Task: estimate the RPBE//r²SCAN+rVV10 result for the reaction SiCl2(g) + Cl* → SiCl3* (insertion in a surface bond) at a surface Si atom on Cl-terminated Si(001)-(2×1) under +1.5% in-plane strain (lateral cell area of 2.44 nm²) (remark: not checked against measurements).
Answer: activation barrier (from the adsorbed state) 0.78 eV, transition-state energy (relative to the separated reactants) 0.94 eV, reverse barrier 1.33 eV and overall barrier (largest rise from any state to a later one) 0.94 eV

Q: What does r²SCAN give for Cl on O's site in amorphous InGaZnO4 (cooled at 270 K/ps) (at an O site originally bonded to Zn at 1.89 Å, Zn at 1.95 Å, Zn at 2.10 Å, In at 2.17 Å, Fermi level at the conduction band minimum, against ½Cl2 and ½O2) (remark: a learned potential made the glass; not checked against measurements; one site in one model; includes a lasting rearrangement of the glass)?
A: The formation energy (charge +1) is 0.66 eV and the formation energy (charge -1) is 1.84 eV.